First-principles data

1. dissociation of adsorbed SiH3CH3 into SiH2CH3* and H* on Si-terminated MoSi2(112) (tetragonal phase) bearing 1.8 C6H6 per nm², 1.65 nm² cell: rev-vdW-DF2 (remark: this method missed its lab check on clean surfaces' barriers; an adsorbed state may be short-lived) reverse reaction barrier with respect to separately adsorbed products 1.20 eV
2. the reaction HCOOH* → HCO* + OH* on Ru(0001) precovered with 1.3 hfac per nm², 1.59 nm² cell, hfac: hexafluoroacetylacetonate: RPBE//rev-vdW-DF2 reverse reaction barrier with respect to separately adsorbed products 0.75 eV
3. the reaction H2O* → OH* + H* on Ir(111) precovered with 1.9 (Cp) per nm², 1.61 nm² cell: RPBE//rev-vdW-DF2 (remark: the layer has a lower arrangement that the search missed; counts from the reactant's rearranged layer; the top may be too high, as its layer is in a higher form than the reactant's) reverse reaction barrier with respect to separately adsorbed products 0.54 eV, E_TS − E(gas-phase reactant) 0.79 eV
4. C54-TiSi2(111) surface step SiH2Cl2(a) → SiHCl2(a) + H(a) (Si-terminated, 1.7 C6H6/nm² preadsorbed), 1.82 nm² cell: RPBE//rev-vdW-DF2 reverse reaction barrier with respect to separately adsorbed products 0.57 eV, E_TS − E(gas-phase reactant) 0.28 eV
5. Cl loss from SiHCl3* to give SiHCl2* and Cl* on the Si-terminated (110) facet of Mo3Si already carrying 5.9 I adatoms per nm², 1.35 nm² cell: RPBE//rev-vdW-DF2 (remark: an adsorbed state may be short-lived; the layer rearranges into a higher form than its reference, and a lower one may exist; only an estimate, as no saddle converged) reverse reaction barrier with respect to separately adsorbed products 0.28 eV
6. splitting of surface-bound SiH2Cl2 into surface-bound SiH2Cl and Cl on the Co/Si-terminated (100) face of CoSi already carrying 3.4 CH2CHCH2 adsorbates per square nanometer, 1.17 nm² cell: RPBE//rev-vdW-DF2 (remark: the layer rearranges into a higher form than its reference, and a lower one may exist; the saddle has no imaginary mode on a rigid slab) reverse reaction barrier with respect to separately adsorbed products 0.77 eV
7. H–O bond cleavage in OH* on Si-terminated tetragonal WSi2(112) precovered to 14.5 O per nm², 1.24 nm² cell: RPBE//rev-vdW-DF2 (remark: the surface itself rearranges; the layer rearranges into a lower form than its reference; the layer rearranges into a higher form than its reference, and a lower one may exist; the layer has a lower arrangement that the search missed; may include a further rebuilding of the surface) reverse reaction barrier with respect to separately adsorbed products 2.10 eV
8. CH2CHCH2* → CH2CCH2* + H* on δ-Ni2Si(100) (b < a < c), Ni-terminated, 1.9 Cl nm⁻² precoverage, 1.05 nm² cell: rev-vdW-DF2 (remark: this method missed its lab check on clean surfaces' barriers; the layer rearranges into a higher form than its reference, and a lower one may exist) reverse reaction barrier with respect to separately adsorbed products 0.25 eV
9. loss of one H atom from adsorbed HCOOH to the Rh(211) surface, leaving COOH* and H*, at a CH2CHCH2 precoverage of 2.8 per nm², 1.07 nm² cell: RPBE//rev-vdW-DF2 (remark: the layer rearranges into a higher form than its reference, and a lower one may exist) reverse reaction barrier with respect to separately adsorbed products 0.95 eV, TS energy shift, covered minus clean surface, gas-referenced 0.92 eV
10. ALD surface step CH3OH* + O* → CH3O* + OH* on Mo(110) with 10.7 nm⁻² of preadsorbed O, 1.12 nm² cell: r²SCAN+rVV10//rev-vdW-DF2 (remark: the same calculation in rev-vdW-DF2 missed its lab check on clean surfaces' barriers; the layer rearranges into a lower form than its reference; the layer has a lower arrangement that the search missed; the layer rearranges into a higher form than its reference, and a lower one may exist) reverse reaction barrier with respect to separately adsorbed products 1.52 eV
11. the reaction SiH4* + Cl* → SiH3* + HCl* on Ru/Si-terminated CsCl-type RuSi(110) precovered with 7.2 Cl per nm², 0.97 nm² cell: rev-vdW-DF2 (remark: this method missed its lab check on clean surfaces' barriers; an adsorbed state may be short-lived; the surface itself rearranges; the layer rearranges into a higher form than its reference, and a lower one may exist) reverse reaction barrier with respect to separately adsorbed products 0.61 eV
12. reaction H2* → 2 H* on Si-terminated IrSi(011) (axes b < a < c) precovered with 15.3 Si per nm², 1.57 nm² cell: r²SCAN+rVV10//rev-vdW-DF2 (remark: the same calculation in rev-vdW-DF2 missed its lab check on clean surfaces' barriers; the surface itself rearranges; the layer is metastable) reverse reaction barrier with respect to separately adsorbed products 2.34 eV
13. reaction AlH(CH3)2* → AlH(CH3)* + CH3* on the Al/Ni termination of NiAl(110) precovered by Cp at 3.7 per nm², 1.64 nm² cell: r²SCAN+rVV10//rev-vdW-DF2 (remark: the same calculation in rev-vdW-DF2 missed its lab check on clean surfaces' barriers; the barrier may be far too high, as the path may not begin at the reactant's lowest pose) reverse reaction barrier with respect to separately adsorbed products 0.07 eV
14. reaction Si2H6* + Cl* → SiH3SiH2* + HCl* on Si-terminated PtSi(011) (axes b < a < c) precovered with 6.3 Cl per nm², 1.58 nm² cell: r²SCAN+rVV10//rev-vdW-DF2 (remark: the same calculation in rev-vdW-DF2 missed its lab check on clean surfaces' barriers; the barrier may be too high, as the path starts above the reactants' lowest state; the surface itself rearranges; the layer rearranges into a higher form than its reference, and a lower one may exist) reverse reaction barrier with respect to separately adsorbed products 1.51 eV
15. the reaction AlI* → Al* + I* on Al/Co-terminated CoAl(110) precovered with 5.5 P per nm², 0.91 nm² cell: RPBE//rev-vdW-DF2 reverse reaction barrier with respect to separately adsorbed products 0.18 eV, E_TS − E(gas-phase reactant) -1.08 eV
16. dissociation of SiH2Cl2* into SiHCl2* and H* on the Si-terminated NbSi2(10-12) surface precovered with 13.7 Si atoms/nm², 1.53 nm² cell: rev-vdW-DF2 (remark: this method missed its lab check on clean surfaces' barriers; the surface itself rearranges; the layer has a lower arrangement that the search missed) reverse reaction barrier with respect to separately adsorbed products 1.48 eV